Simulation summary

clean Cu(111) compared with amorphous HfO2 with an OH density of 6.7 nm⁻², initial uptake of HfI4 after the inhibitor (dimethylamino)trimethylsilane (100 Pa; a full layer wherever it stays), precursor at 10 Pa; transition-state theory on r²SCAN+rVV10 (no better than guessing on published processes) (remark: this method missed its lab check on sticking probabilities; first steps on ideal surfaces, not a film's selectivity; one patch of a glass that a learned potential made; this approach missed its lab check on selectivity; uptake on Cu(111) may be too high; uptake on HfO2 is rough); log10[uptake rate on Cu(111) / uptake rate on HfO2] at 150 °C 5.0; log10[uptake rate on Cu(111) / uptake rate on HfO2] at 250 °C 5.2